Computed values

formula; system; functional; remark; result
amorphous Na₂Si₂O₅ network; reaction Na-O + NH3 → Na-NH2 + H-O of one molecule with one Na-O bond, one representative site: d(Na–O) = 2.33 Å, attacked Na neighbors 5 O, leaving O neighbors 1 Si + 3 Na, ∠Na–O–X = 94°, 101°, 113° from this bond; rev-vdW-DF2 on r²SCAN+rVV10 geometries; "barely checked against measurements; a learned potential made the glass; other bonds change too; probably about 0.2 eV too low, to judge by coupled cluster on molecules; the search is unsure in glasses with a metal; the attacked bond doesn't fully break"; "energy of the activated complex relative to the free gas and the bare glass 2.06 eV; reaction barrier measured from the molecule's most stable state beside the bond 2.15 eV"
amorphous GeSe₂ network; reaction Se-Se + HCl → Se-Cl + H-Se of one molecule with one Se-Se bond, at one 2.4 Å bond picked for a low transition state, with the attacked Se bonded to 1 Ge and 1 Se, and the leaving Se to 1 Ge and 1 Se at an angle of 94° to the bond; PBE0-D3(BJ) on r²SCAN+rVV10 geometries; "barely checked against measurements; a learned potential made the glass; probably about 0.2 eV too low, to judge by coupled cluster on molecules; the highest of 2 saddles"; "energy of the activated complex relative to the free gas and the bare glass 1.41 eV; reaction barrier measured from the molecule's most stable state beside the bond 1.34 eV"
BSG (Si₃₀B₈O₇₂, B:Si = 4:15); reaction Si-O + H2 → Si-H + H-O of one molecule with one Si-O bond, mean of representative bonds, n = 3; PBE0-D3(BJ) on r²SCAN+rVV10 geometries; "barely checked against measurements; the glass is a bond-switching model; probably about 0.2 eV too low, to judge by coupled cluster on molecules"; "energy of the activated complex relative to the free gas and the bare glass 2.62 eV; reaction barrier measured from the molecule's most stable state beside the bond 2.66 eV"
silicon-rich amorphous SiN:H network in which H makes up 13% of the atoms (Si₅₂N₅₆H₁₆ cell); reaction Si-H + NH3 → Si-NH2 + H2 of one molecule with one Si-H bond, at one 1.48 Å bond picked as typical, with the attacked Si bonded to H at 1.48, N at 1.75, N at 1.76 and Si at 2.25 Å, and the leaving H to 1 Si; rev-vdW-DF2 on r²SCAN+rVV10 geometries; "barely checked against measurements; the glass is a bond-switching model; probably about 0.2 eV too low, to judge by coupled cluster on molecules"; "energy of the activated complex relative to the free gas and the bare glass 1.36 eV; reaction barrier measured from the molecule's most stable state beside the bond 1.68 eV"
(2×1) Si(100) with Cl on every dimer atom, one each; "etch step (*Si)2SnCl2 + Cl(g) → (*Si)SnCl3 + *Si• (Cl• breaking the Sn-Si back bond, from the Sn side; once the site has reacted with 1 Cl2; Sn in place of the reacting Si atom), surface unit cell of 1.18 nm²"; HSE06-D3(BJ)//r²SCAN+rVV10; "this method missed its lab check on barriers; a structure isn't fully relaxed; includes the strain of a crowded layer; its electronic state is in doubt; semilocal DFT tends to lower or remove radicals' barriers; without the halogen atom's spin-orbit coupling"; energy of the transition state relative to the isolated reactants -0.23 eV
a-SiC:H with 42 at.% H (modeled as Si₄₀C₄₄H₆₀); reaction Si-CH3 + CH3OH → Si-OCH3 + CH4 of one molecule with one Si-CH3 bond, one representative site: d(Si–C) = 1.89 Å, attacked Si neighbors 4 C, leaving C neighbors 3 H + 1 Si, ∠Si–C–X = 111°, 111°, 112° from this bond; PBE0-D3(BJ) on r²SCAN+rVV10 geometries; "barely checked against measurements; the glass is a bond-switching model; probably about 0.2 eV too low, to judge by coupled cluster on molecules"; "energy of the activated complex relative to the free gas and the bare glass 2.71 eV; reaction barrier measured from the molecule's most stable state beside the bond 2.27 eV"
clean InN(0001)-2×2 with In adatoms; "reaction GeH4(g) → GeH3* + H* (dissociative adsorption; GeH3 goes to the In rest atom and H to the In adatom) at an adatom and the nearest rest atom (bare In and bare In), 1.30 nm² cell"; RPBE//r²SCAN+rVV10; "r2SCAN+rVV10 missed its lab check on barriers; its electronic state is in doubt; the path was followed in a higher electronic state"; "apparent activation energy (TS relative to the separated reactants) 0.82 eV; barrier for the reverse reaction 1.44 eV"
amorphous TiSi₂O₆ network; reaction Ti-O + NH3 → Ti-NH2 + H-O of one molecule with one Ti-O bond, mean of representative bonds, n = 3; rev-vdW-DF2 on r²SCAN+rVV10 geometries; "barely checked against measurements; a learned potential made the glass; probably about 0.2 eV too low, to judge by coupled cluster on molecules; the search is unsure in glasses with a metal; at some sites the attacked bond doesn't fully break; at some sites a higher saddle may lie on the way"; energy of the activated complex relative to the free gas and the bare glass 1.16 eV
amorphous GeO2; reaction Ge-O + HBr → Ge-Br + H-O of one molecule with one Ge-O bond, lowest found in a search over such bonds; r²SCAN on r²SCAN+rVV10 geometries; "barely checked against measurements; a learned potential made the glass; probably about 0.2 eV too low, to judge by coupled cluster on molecules; the attacked bond doesn't fully break; a higher saddle may lie on the way"; energy of the activated complex relative to the free gas and the bare glass 0.25 eV
borophosphosilicate glass with three B and two P to 14 Si (modelled as Si28B6P4O75); reaction B-O + H2S → B-SH + H-O of one molecule with one B-O bond, at one 1.37 Å bond picked for a low transition state, with the attacked B bonded to 3 O, and the leaving O to 1 B and 1 Si at an angle of 127° to the bond; r²SCAN on r²SCAN+rVV10 geometries; "barely checked against measurements; the glass is a bond-switching model; probably about 0.2 eV too low, to judge by coupled cluster on molecules"; "energy of the activated complex relative to the free gas and the bare glass 1.37 eV; reaction barrier measured from the molecule's most stable state beside the bond 1.20 eV"
amorphous SiOCN with 11 at.% H (Si₄₀O₄₀N₁₈C₁₀H₁₄ model); reaction Si-O + HCl → Si-Cl + H-O of one molecule with one Si-O bond, single typical site: bond length 1.6 Å, Si under attack with 4 O neighbors, departing O with 2 Si neighbors and a bond angle of 142°; r²SCAN on r²SCAN+rVV10 geometries; "barely checked against measurements; the glass is a bond-switching model; probably about 0.2 eV too low, to judge by coupled cluster on molecules; the attacked bond doesn't fully break"; "energy of the activated complex relative to the free gas and the bare glass 1.87 eV; reaction barrier measured from the molecule's most stable state beside the bond 1.82 eV"
Ge(111), with one H on each top Ge atom; etch step (*Ge)SiI3 + I(g) → *Ge• + SiI4(g) (I• breaking the last Si-Ge back bond, from the Si side), 1.25 nm² cell; RPBE//r²SCAN+rVV10; "r2SCAN+rVV10 missed its lab check on barriers; a barrierless path may exist; semilocal DFT tends to lower or remove radicals' barriers; without the halogen atom's spin-orbit coupling"; energy of the transition state relative to the isolated reactants 0.38 eV
phosphosilicate glass with one P to eight Si (modelled as Si32P4O74); reaction P=O + H2 → P(H)-OH of one molecule with one P=O bond, at one 1.45 Å bond picked for a low product, with the attacked P bonded to 4 O, and the double bond's O to 1 P; r²SCAN+rVV10; "barely checked against measurements; the glass is a bond-switching model; other bonds change too; probably about 0.2 eV too low, to judge by coupled cluster on molecules; the highest of 2 saddles; a higher saddle may lie on the way"; "energy of the activated complex relative to the free gas and the bare glass 1.71 eV; reaction barrier measured from the molecule's most stable state beside the bond 1.82 eV"
amorphous GeS₂ network; reaction Ge-S + NH3 → Ge-NH2 + H-S of one molecule with one Ge-S bond, single typical site: bond length 2.21 Å, Ge under attack with 4 S neighbors, departing S with 2 Ge neighbors and a bond angle of 99°; rev-vdW-DF2 on r²SCAN+rVV10 geometries; "barely checked against measurements; a learned potential made the glass; probably about 0.2 eV too low, to judge by coupled cluster on molecules"; "energy of the activated complex relative to the free gas and the bare glass 0.98 eV; reaction barrier measured from the molecule's most stable state beside the bond 1.61 eV"
amorphous La₂Si₂O₇ network; reaction Si-O + HBr → Si-Br + H-O of one molecule with one Si-O bond, single typical site: bond length 1.66 Å, Si under attack with 4 O neighbors, departing O with 2 Si neighbors and a bond angle of 118°; rev-vdW-DF2 on r²SCAN+rVV10 geometries; "barely checked against measurements; a learned potential made the glass; other bonds change too; probably about 0.2 eV too low, to judge by coupled cluster on molecules; the search is unsure in glasses with a metal; the highest of 3 saddles; a higher saddle may lie on the way"; energy of the activated complex relative to the free gas and the bare glass 2.09 eV
OSG (SiCOH) with one methyl group per Si atom (modeled as Si₂₂C₂₂O₃₃H₆₆); reaction Si-CH3 + H2S → Si-SH + CH4 of one molecule with one Si-CH3 bond, lowest obtained in a survey of bonds of the same type; PBE0-D3(BJ) on r²SCAN+rVV10 geometries; "barely checked against measurements; the glass is a bond-switching model; probably about 0.2 eV too low, to judge by coupled cluster on molecules"; energy of the activated complex relative to the free gas and the bare glass 1.86 eV
a-SiO₂ surface, F surface density 4.1 nm⁻²; "etch step (*O)SiF3 + Cl(g) → *O• + SiClF3(g) (Cl• breaking the last Si-O back bond, from the Si side; once the site has reacted with 2 HF), one Si at the site coordinated before the step to F at 1.56, 1.57 and 1.57 Å and O at 1.60 Å, 1.45 nm² simulation cell"; HSE06-D3(BJ)//r²SCAN+rVV10; "this method missed its lab check on barriers; one patch of a glass that a learned potential made; one site of one small amorphous model; semilocal DFT tends to lower or remove radicals' barriers; the surface is metastable, as it has a lower form; without the halogen atom's spin-orbit coupling"; energy of the transition state relative to the isolated reactants 1.35 eV
carbon-doped oxide (SiCOH) with one CH3 for every three Si (amorphous Si₃₀C₁₀O₅₅H₃₀ model); reaction Si-O + CH3OH → Si-OCH3 + H-O of one molecule with one Si-O bond, for one reaction site picked to give a low-energy product, where O joining 2 Si at 151° is displaced from Si bonded to 3 O and 1 C, breaking a 1.63 Å bond; PBE0-D3(BJ) on r²SCAN+rVV10 geometries; "barely checked against measurements; the glass is a bond-switching model; probably about 0.2 eV too low, to judge by coupled cluster on molecules"; "energy of the activated complex relative to the free gas and the bare glass 1.05 eV; reaction barrier measured from the molecule's most stable state beside the bond 1.15 eV"
hydrogenated amorphous silicon carbonitride (SiCN:H) with 21% H (modelled as Si46N32C26H28); reaction Si-H + HBr → Si-Br + H2 of one molecule with one Si-H bond, lowest found in a search over such bonds; r²SCAN+rVV10; "barely checked against measurements; the glass is a bond-switching model; this glass's gap and easiest reactions may be those of defects; probably about 0.2 eV too low, to judge by coupled cluster on molecules; the molecule may have easier ways to react"; energy of the activated complex relative to the free gas and the bare glass 0.03 eV
OH/H-terminated AlN(10-10), with one OH per surface Al and one H per surface N; reaction O-H* + WF6 → O-WF5* + HF (first ligand exchange), surface cell area 0.93 nm²; r²SCAN+rVV10; this method missed its lab check on barriers; "apparent activation energy (TS relative to the separated reactants) -0.88 eV; energy barrier of the reverse surface reaction, from adsorbed products 0.38 eV"
amorphous Si₄O₅N₂ network; reaction Si-N + H2 → Si-H + H-N of one molecule with one Si-N bond, lowest obtained in a survey of bonds of the same type; r²SCAN on r²SCAN+rVV10 geometries; "barely checked against measurements; a learned potential made the glass; probably about 0.2 eV too low, to judge by coupled cluster on molecules"; energy of the activated complex relative to the free gas and the bare glass 1.32 eV
amorphous Zr₂Al₂O₇ network; reaction Al-O + H2 → Al-H + H-O of one molecule with one Al-O bond, lowest obtained in a survey of bonds of the same type; r²SCAN+rVV10; "barely checked against measurements; a learned potential made the glass; probably about 0.2 eV too low, to judge by coupled cluster on molecules; the search is unsure in glasses with a metal"; energy of the activated complex relative to the free gas and the bare glass 1.26 eV